Calculated properties

CoGeV in Pnma / DFT (r2SCAN) / shear elastic modulus: 97 GPa / Young modulus: 243 GPa
Cu<sub>3</sub>Ho<sub>4</sub>Pt in Im-3m / DFT (r2SCAN) / shear elastic modulus: 40 GPa / Young modulus: 106 GPa
Cr<sub>2</sub>Mo in Fd-3m / r2SCAN+rVV10 / shear elastic modulus: 62 GPa / Young modulus: 174 GPa
BiLiPd<sub>4</sub> in C2/m / DFT (r2SCAN) / shear elastic modulus: 29 GPa / Young modulus: 81 GPa
CuNb<sub>3</sub> in P4/nmm / DFT (r2SCAN) / shear elastic modulus: 40 GPa / Young modulus: 110 GPa
C<sub>4</sub>HfIn<sub>4</sub> in P-3m1 / DFT (r2SCAN) / shear elastic modulus: 67 GPa / Young modulus: 171 GPa
AuIrSe<sub>4</sub> in P2/m / DFT (r2SCAN) / shear elastic modulus: 38 GPa / Young modulus: 92 GPa
Ba2Cu2ThS5 in C2/m / r2SCAN+rVV10 / shear elastic modulus: 32 GPa / Young modulus: 81 GPa
La4IrSe3 in R-3m / r2SCAN+rVV10 / shear elastic modulus: 33 GPa / Young modulus: 87 GPa
AgRu<sub>5</sub>Sc<sub>6</sub> in Immm / DFT (r2SCAN) / shear elastic modulus: 57 GPa / Young modulus: 151 GPa
Be<sub>2</sub>W in Fd-3m / DFT (r2SCAN) / shear elastic modulus: 196 GPa / Young modulus: 458 GPa
Mg<sub>6</sub>MnS<sub>8</sub> in Fm-3m / DFT (r2SCAN) / shear elastic modulus: 48 GPa / Young modulus: 117 GPa